Simulation summary

r2SCAN predicts that tetragonal CsMg4SbAs2 in No. 123 has a mean atomic volume of 28.9 Å³ per atom.